DFT results

Crystal	Symmetry	Functional	Formation energy [eV/atom]
BIn2N5Sc2	Cm	DFT-PBEsol	-0.67